First-principles data

Al on Si's site next to interstitial O in β-Si3N4 [P63/m] (charge 0, spin 1/2, about C1 symmetry, nucleus: N with 2 Si at 1.73 to 1.74 Å and 1 Al at 1.84 Å, 2.33 Å from the atom with the most spin) was studied in r²SCAN on HSE06 geometries, where its quadrupole coupling eQVzz/h of ¹⁴N equals -1.59 MHz and its net spin on the atom (in its Voronoi cell) equals 0.376 electrons. An O antisite on the N site neighboring a vacant Si site in sinoite (Si2N2O) (charge -2, spin 1/2, about C1 symmetry, nucleus: N with 2 Si at 1.63 to 1.64 Å, 2.93 Å from the atom with the most spin) was studied in r²SCAN on HSE06 geometries, where its quadrupole coupling eQVzz/h of ¹⁴N equals -1.17 MHz and its net spin on the atom (in its Voronoi cell) equals 0.069 electrons.